According to DFT (r2SCAN), BaZn2Bi2 (P-3m1) has a formation energy of -0.45 eV per atom. According to DFT (r2SCAN), okayamalite (Ca$_{2}$B$_{2}$SiO$_{7}$) (remark: doubtful) has a hole mass (harmonic mean over directions) of 3.578 m_e. At the TPSSh level, the cesium lithium rhodium fluoride Cs$_{2}$LiRhF$_{6}$ (Fm-3m) shows a theoretical smallest direct gap of 3.478 eV. According to B3LYP, CaC$_{2}$N$_{2}$S$_{2}$ (C2/c) has a theoretical smallest direct gap of 5.115 eV. At the DFT (r2SCAN) level, intermetallic Cu$_{2}$RhAl$_{3}$ (P4/mmm) shows a lattice constant a of 2.997 Å, a lattice constant c of 8.711 Å, a density of 6.601 g/cm³ and a mean distance to the nearest neighbour of 2.564 Å. According to DFT (r2SCAN), ScPd6Te (P4/mmm) has a density of states within about 0.2 eV of the Fermi level of 0.538 states/eV per atom, a shear modulus (Hill average) of 50.57 GPa, a Young's modulus (Hill average) of 136.4 GPa, an elastic constant C11 of 210.3 GPa, an elastic constant C12 of 125.9 GPa and an elastic constant C13 of 122.8 GPa. At the LDA+U level, intermetallic DyAgCu$_{4}$ (F-43m) (using the UAgCu$_{4}$ cell parameters) (remark: doubtful: the run may have ended in a false, metastable or unconverged electronic or spin state) shows a density of states within about 0.2 eV of the Fermi level of 1.151 states/eV per atom, a spin polarisation near the Fermi level of -47.13 % and a largest spin moment on one atom of 4.420 μB. According to MEAM (force field), intermetallic Mn$_{2}$Fe$_{2}$Ni$_{3}$ (Imm2) has a shear modulus (Hill average) of 60.06 GPa, a Young's modulus (Hill average) of 160.7 GPa, a Poisson's ratio (Hill average) of 0.338, a longitudinal speed of sound in a polycrystal of 5.498 km/s, a transverse speed of sound in a polycrystal of 2.722 km/s and an elastic Debye temperature of 401.4 K. According to DFT (r2SCAN), the ruthenium cobalt silicide RuCo$_{3}$Si$_{8}$ (Cmmm) (at 4 GPa) has a lattice constant a of 7.524 Å, a lattice constant b of 10.91 Å, a lattice constant c of 3.751 Å, a density of 5.418 g/cm³, a mean distance to the nearest neighbour of 2.290 Å and a shortest distance from Ru to its first shell of neighbours of 2.398 Å. At the r2SCAN+rVV10 level, BaPbZn$_{2}$O$_{2}$S$_{2}$ (P3m1) shows a formation energy of -1.58 eV per atom. According to DFT (r2SCAN), NaAlAsH (P6$_{3}$mc) has a theoretical smallest direct gap of 3.126 eV. At the DFT (PBEsol) level, the iron iridium arsenide FeIrAs (P-62m) shows a volume of 14.1 Å³ per atom. At the SOGGA11 level, chalcopyrite CuBSe$_{2}$ (-3% (001) biaxial strain) shows a theoretical band gap of 1.31 eV. According to DFT-LDA, IBrCl$_{2}$ (P-1) has a mean electron effective mass of 0.54 electron masses. At the DFT (PBEsol) level, NbSi$_{3}$C$_{4}$ (R3m) shows a volume of 11.3 Å³ per atom. At the PET-OMat-S (machine-learned potential) level, the iron titanium sulfide FeTi$_{2}$S$_{4}$ (Fd-3m) (at 2 GPa) shows a volume of 17.5 Å³ per atom.